First-principles data

Bi2Te2ClI (space group #156)
functional: PET-OMAD-S+D3(BJ) (machine-learned potential)
remark: without LO-TO splitting
highest-frequency Γ mode without LO–TO splitting: 182 cm^-1